Computed values

Crystal & Symmetry & Theory & Result \\
\hline
WRhPt₄ & Pmmm & DFT-r2SCAN & site moments (Rh) 0.88 μB \\
Rb₂UBr₅ & Pnma & r²SCAN+U & site moments (U) 2.79 μB \\
Pb₂PaCl₈ & C2/m & r²SCAN+rVV10 & site moments (Pa) 0.92 μB \\
Tl2Ca2RuO6 & C2/m & DFT-r2SCAN & site moments (Ru) 1.22 μB \\
SrIrF6 & P-1 & DFT-r2SCAN & site moments (Ir) 0.51 μB \\
Y₆PdSb₂ & P-62m & r²SCAN+rVV10 & site moments (Pd) 0.10 μB \\
Na₂Mg₂IO₆ & C2/m & DFT-r2SCAN & site moments (I) 0.11 μB \\
CmTiO₃ & Pnma & r²SCAN+U & site moments (Cm) 6.34 μB; site moments (Ti) -0.65 μB \\
Sc₄MgC₂S & P-6m2 & DFT-r2SCAN & site moments (Mg) 0.08 μB \\
Ce2SeBr2 & R-3m & r²SCAN+rVV10 & site moments (Ce) 1.09 μB \\
TiSnSe2 & P63/mmc & DFT-r2SCAN & site moments (Ti) 0.54 μB; site moments (Se) -0.03 μB \\
Cu₂CoGa & P4/mmm & DFT-r2SCAN & site moments (Co) 1.74 μB \\